SnGe2SiO8 (P2, #3), neutral Ge vacancy (site 2 of 2), periodic cell with 24 atoms | mBJ | computed energy gap between occupied and unoccupied states: 0.945 eV
TaNbN (P31m, #157), neutral N vacancy (site 2 of 2), periodic cell with 27 atoms | GGA-PBEsol | near-Fermi-level density of states (DOS, window half-width ≈ 0.4 eV): 0.464 states/eV per atom